## NiBi (nickel bismuthide) [Cmcm, #63]
LDA results
theoretical band-gap energy: 0.00 eV
observed: NiBi (B8_1, P63/mmc): band gap 0 eV (a metal, no gap)

## BaZnAl3 [I-4m2, #119], (100) surface, 6.7 Å slab
HSE06 results
theoretical band-gap energy: 0.00 eV

## TlSbO4 [Cmmm, #65], (100) surface, 3.4 Å slab
PBEsol results
theoretical band-gap energy: 0.00 eV

## CuTa2O6 (copper(II) tantalate) [P-1, #2]
HSEsol results
remark: not the ground state
theoretical band-gap energy: 3.35 eV
observed: CuTa2O6 (phase not stated): band gap 2.4 eV